Simulation summary

1. the reaction Al(CH3CH(CH2)CH3)3* → Al(CH3CH(CH2)CH3)2* + CH3CH(CH2)CH3* on Al/Ni-terminated NiAl(110) precovered with 1.8 CH3CH(CH2)CH3 per nm², 1.64 nm² cell: r2SCAN+rVV10//rev-vdW-DF2 (remark: the same calculation in rev-vdW-DF2 missed its lab check on clean surfaces' barriers) energy of the transition state relative to the gas-phase reactant -1.35 eV
2. hydrogen interstitial (H_i) in a-In-Ga-Zn-O with In:Ga:Zn = 10:1:1, realization no. 5 of the 177-atom cell: HISS + transition-state theory with r2SCAN prefactors (remark: a learned potential made the glass; the activation energy is too high, to judge by measurements) log10 of the defect's diffusivity in cm²/s (charge +1, at 100 °C) -22.0, log10 of the defect's diffusivity in cm²/s (charge +1, at 200 °C) -17.5, log10 of the defect's diffusivity in cm²/s (charge +1, at 300 °C) -14.5, log10 of the defect's diffusivity in cm²/s (charge +1, at 400 °C) -12.5
3. monoclinic HfO<sub>2</sub>, tantalum–barium complex (Ta<sub>Hf</sub>–Ba<sub>Hf</sub>), total magnetization (μB): 1 for q = +2, 0 for q = +1: r2SCAN + one-dimensional multiphonon theory with HSE06 coupling (remark: one charge would lose its carrier to a band; the host also self-traps holes; from an extrapolated curve; such values missed their lab check badly, and real capture can be far faster) direct multiphonon capture cross-section at 300 K (hole capture at charge +1) 2.3e-21 cm²
4. tetragonal HfO<sub>4</sub>Si (I4<sub>1</sub>/amd), hydrogen–lanthanum complex (H<sub>i</sub>–La<sub>Hf</sub>), charge +2, spin 1, about C1 symmetry, nucleus: O with 1 Si at 1.66 Å and 2 Hf at 2.20 to 2.31 Å, 7.76 Å from the atom with the most spin: DFT-HSE06 (remark: the defect's images may have set the spin's place; the sign means little, as η is near 1) quadrupole coupling eQVzz/h of ¹⁷O -4.73 MHz, field-gradient asymmetry η 0.96
5. hexagonal Si<sub>3</sub>Ti<sub>5</sub> (P6<sub>3</sub>/mcm), potassium replacing titanium, lowest-energy inequivalent site: PBEsol on r2SCAN geometries (remark: not checked against measurements) solution energy (against bulk K and bulk Ti) 5.22 eV
6. H-passivated Si(110) (initially one H per top-layer Si) with HCl added at a coverage of 0.8 nm⁻², recoil ejection of H from the surface, 3.875 eV primary knock-on atom H in the topmost position, 1 H–Si bond to the slab, directed along the normal toward vacuum, 1.25 nm² cell, 0 K, one simulation: r2SCAN molecular dynamics magnetic moment within the H's atomic spheres (at 2.08 fs) 0.00 μB, magnetic moment within the H's atomic spheres (at 4.75 fs) 0.00 μB, magnetic moment within the H's atomic spheres (at 8.68 fs) 0.31 μB, magnetic moment within the H's atomic spheres (at 14.18 fs) 0.35 μB
7. amorphous indium zinc oxide with an atomic In:Zn ratio of 5:1, In atom (bonded to 6 O; 3.24 Å from the defect) at interstitial H (charge -1; as H on metal; nearest metals In at 1.9 Å, In at 1.9 Å, In at 3.2 Å, In at 3.2 Å and In at 3.5 Å): DFT-r2SCAN (remark: such values missed their lab check, which had only other elements; a learned potential made the glass; usually not the lowest form at this charge; includes a lasting rearrangement of the glass) quadrupole coupling C_Q of ¹¹⁵In 165 MHz, field-gradient asymmetry η 0.81
8. hexagonal La<sub>2</sub>O<sub>3</sub>, iron replacing lanthanum, charge +1, spin 3, about Cs symmetry, nucleus: O with 1 Fe at 1.92 Å and 3 La at 2.37 Å, 1.92 Å from the atom with the most spin: DD-PBE0 on HSE06 geometries isotropic ¹⁷O hyperfine coupling a -9.86 MHz, axial ¹⁷O hyperfine coupling b (A∥ = a + 2b) -2.43 MHz, quadrupole coupling eQVzz/h of ¹⁷O -2.16 MHz, net spin on the atom (in its Voronoi cell) 0.192 electrons
9. monoclinic O<sub>2</sub>Zr, nitrogen–carbon complex (N<sub>O</sub>–C<sub>O</sub>), charge +2, spin 1/2, on the O site with 3 Zr at a mean 2.09 Å and the O site with 3 Zr at a mean 2.09 Å, about C1 symmetry, nucleus: O with 4 Zr at 2.13 to 2.29 Å, 2.61 Å from the atom with the most spin: DD-PBE0 on HSE06 geometries isotropic ¹⁷O hyperfine coupling a -11.3 MHz, axial ¹⁷O hyperfine coupling b (A∥ = a + 2b) -2.46 MHz, quadrupole coupling eQVzz/h of ¹⁷O -0.93 MHz, net spin on the atom (in its Voronoi cell) 0.020 electrons
10. wurtzite AlN (P63mc), Ca on Al's site next to Zn on Al's site, charge 0, spin 1, about C1 symmetry, nucleus: Al with 4 N at 1.86 to 1.89 Å, 3.99 Å from the atom with the most spin: r2SCAN on HSE06 geometries quadrupole coupling eQVzz/h of ²⁷Al -3.42 MHz, net spin on the atom (in its Voronoi cell) -0.003 electrons
11. SiO<sub>2</sub>(101) (α-cristobalite, 4.9 single silanols/nm²), reaction OH* + AcOH → OAc* + H2O (surface group's replacement), calculated in a cell of 1.63 square nanometers: transition-state theory on HSE06-D3(BJ)//r2SCAN+rVV10 (remark: not checked against measurements) log10 of the rate constant of crossing the barrier in s⁻¹ (from the adsorbed state, 300 °C) 1.1, log10 of the rate constant of crossing the barrier in s⁻¹ (from the adsorbed state, 400 °C) 2.8
12. gas-phase reaction InF3(py) → InF3 + pyridine, py: pyridine: a collision-limit estimate on ωB97M(2)//PBE0-D3(BJ) (remark: not checked against measurements) log10 of an upper bound on the high-pressure rate constant in s⁻¹ (200 °C) 0.5, log10 of an upper bound on the high-pressure rate constant in s⁻¹ (300 °C) 3.5, log10 of an upper bound on the high-pressure rate constant in s⁻¹ (400 °C) 5.6
13. α-Al<sub>2</sub>O<sub>3</sub>, fluorine–calcium complex (F<sub>O</sub>–Ca<sub>Al</sub>), q = -1, S = 1/2, approximately C1 symmetry: DD-PBE0 on HSE06 geometries (remark: this charge is never the stable one) net spin on all the Al atoms 0.45 electrons, net spin on all the Ca atoms 0.12 electrons, net spin on all the F atoms 0.14 electrons, net spin on all the O atoms 0.30 electrons
14. H interstitial near SiO<sub>2</sub> on polar-face 4H-SiC, 3.1 Å deep in amorphous SiO<sub>2</sub>, counted from interface 2 (C face (000-1) of 4H-SiC), coordinated by 1 O at charge +1, by 1 O at charge -1: DFT-HSE06 (remark: one site in one model; its rebonding leaves an atom further out short of a bond; the H stays a proton, with its electrons on the stack's own atoms; this method missed its lab check) effective correlation energy U (charge 0) 1.74 eV
15. RhCl(CO)<sub>2</sub> adsorbed on the Al/Rh-terminated (110) surface of RhAl precovered with Al at 15.8 nm⁻², 1.01 nm² of surface per periodic cell: optB88-vdW//rev-vdW-DF2 (remark: the same calculation in rev-vdW-DF2 missed its lab check on clean surfaces; the surface itself rearranges; a bond is so stretched that an adsorbate may be little more than its pieces; an adsorbed state may be short-lived; it may split as it lands) adsorption energy (negative if bound) -3.86 eV
16. otherwise clean AlSb(110) surface, reaction H2(g) + CH3* → H* + CH4(g) (exchange with a surface group; the molecule's H atom bonds to the surface group's C atom, and the rest of the molecule stays on the surface) at a surface Al atom, H bonded to a neighbouring Sb, A = 1.61 nm² per cell: transition-state theory on ωB97M-V//r2SCAN+rVV10 (remark: not checked against measurements) log10 of the rate of crossing the barrier in s⁻¹ (from the gas at 1 Torr, per free site, 400 °C) -7.7, log10 of the rate of crossing the barrier in s⁻¹ (from the gas at 1 Torr, per free site, 550 °C) -5.7, log10 of the rate of crossing the barrier in s⁻¹ (from the gas at 1 Torr, per free site, 700 °C) -4.3
17. BH<sub>3</sub> adsorbed on (CH<sub>3</sub>)<sub>3</sub>CN-precovered Mo(321) with 3.0 (CH<sub>3</sub>)<sub>3</sub>CN per nm², 1.67 nm² of surface per periodic cell: optB88-vdW//rev-vdW-DF2 (remark: the same calculation in rev-vdW-DF2 missed its lab check on clean surfaces; the layer rearranges into a lower form than its reference; the search may have missed a lower arrangement of the layer; the clean surface's cell may differ in width) change in adsorption energy from the clean surface (positive if weaker) -0.24 eV
18. non-polar orthorhombic (Pbcn) HfO2 with La on 6.25% of the cation sites and V on 6.25% of the cation sites, stress-free, one quasi-random Hf28La2V2O64 cell: r2SCAN+rVV10 volume per cation site 36.37 Å³
19. interfacial O vacancy in the SiO<sub>2</sub>/Si(001) model 2, 5.2 angstroms inside the SiO<sub>2</sub> (amorphous) from interface 1: DFT-r2SCAN (remark: one site in one model; a metastable level in HSE06; the same calculation in HSE06 missed its lab check) transition level above valence band of Si (+2/+1) 0.18 eV
20. orthorhombic CN<sub>4</sub>Si<sub>2</sub> (Aea2), cobalt interstitial defect: DD-RSH-CAM (remark: a lower state may be missing; this method missed its lab check) highest stable charge 2 e, lowest stable charge -2 e
21. the gas-phase dissociation TiH(iPr)3⁻ → Ti(iPr)3⁻ (rearranged) + H: ωB97M-V//ωB97X-D3(BJ) (remark: not checked against measurements) dissociation energy at 0 K 3.31 eV
22. 8-formula-unit perovskite SrZrO<sub>3</sub> cell containing 2 La in place of Sr and 1 vacant Sr site, stress-free Pm cell, most stable ordering found, pseudocubic frame with a ≤ b ≤ c, single-domain state at 0 K, strain held fixed: DFT (LDA) (remark: the same calculation in r2SCAN+rVV10 missed its lab check; the cell is polar, so this may be a frozen ferroelectric's response) mean static permittivity 31.6, static permittivity along a 35.0, static permittivity along b 33.1, static permittivity along c 26.8
23. a-In–Ga–Zn–O with cation ratio In:Ga:Zn = 3:2:1, In atom (bonded to 6 O; 2.86 Å from the defect) at interstitial H (charge -1; as a hydroxyl; nearest metals Ga at 2.3 Å, In at 2.3 Å, In at 2.6 Å, In at 2.9 Å and Ga at 2.9 Å): LAK on r2SCAN geometries (remark: such values missed their lab check, which had only other elements; a learned potential made the glass; it may ionize in a larger cell; metals trap two of the electrons, and in HSE06 such forms are almost never as stable as charge +1) quadrupole coupling C_Q of ¹¹⁵In 212 MHz
24. CHCHCH adsorbate on Ir(100): rev-vdW-DF2 (remark: this method missed its lab check) formation energy (against CH4(g) and H2(g)) 1.59 eV
25. Σ99 (771)[1-10] symmetric tilt grain boundary in rock-salt MgO: DFT-r2SCAN (remark: a lower structure may exist; may depend on the cell's size) radius of the largest interstitial hole, to the nearest nucleus 1.82 Å
26. cubic BN (F-43m), manganese interstitial defect: DD-RSH-CAM (remark: a lower state may be missing; a further charge may be stable; this method missed its lab check) highest stable charge 2 e, lowest stable charge -1 e
27. CH<sub>2</sub>N(CH)CH<sub>2</sub>(ads) → CH<sub>2</sub>NCH<sub>2</sub>(ads) + CH(ads) on Pt(111): RPBE//rev-vdW-DF2 (remark: not checked against measurements) reaction energy (each species adsorbed separately) -0.82 eV
28. Cr monomer on Ta(100): r2SCAN+rVV10 (remark: functionals disagree on its spin) distance to the nearest Ta atom (at its lowest site) 2.73 Å, height above the clean surface's outermost atom (at its lowest site) 1.60 Å, Bader charge (at its lowest site) -0.21 e, magnitude of its Hirshfeld spin moment (at its lowest site) 3.59 μB
29. CH<sub>2</sub> on the (001) face of Al/Cu-terminated η2-CuAl in the b < c < a setting: RPBE//rev-vdW-DF2 (remark: the same calculation in rev-vdW-DF2 missed its lab check) formation energy (against CH4(g) and H2(g)) 1.00 eV
30. molybdenite (MoS<sub>2</sub>) (P6<sub>3</sub>/mmc), chlorine replacing sulfur: DFT-HSE06 (remark: this method missed its lab check) transition level below conduction band (+1/0) 0.53 eV
31. wurtzite ZnO, clean (10-10) surface, ordered monolayer of the phosphonic acid C2H7O3P (R-PO(OH)2 → RPO3H* + H*, R = ethyl, H* on a surface anion): BEEF-vdW on rev-vdW-DF2 geometries (remark: this kind of calculation missed its lab check; at one density or more, a proton has passed between the heads, so the equation gives their average form; at one density or more, protons moved, so the layer isn't quite the equation's product) packing density with the lowest energy per molecule (out of 2.39, 2.98 and 3.98) 2.39 molecules/nm²
32. a-In–Ga–Zn–O with cation ratio In:Ga:Zn = 2:3:1, In atom (bonded to 6 O; 3.58 Å from the defect) at interstitial H (charge +1; as a hydroxyl; nearest metals Ga at 2.4 Å, Ga at 2.5 Å, Ga at 3.2 Å, Ga at 3.2 Å and In at 3.5 Å): DFT-r2SCAN (remark: such values missed their lab check, which had only other elements; a learned potential made the glass; includes a lasting rearrangement of the glass) quadrupole coupling C_Q of ¹¹⁵In -268 MHz, field-gradient asymmetry η 0.62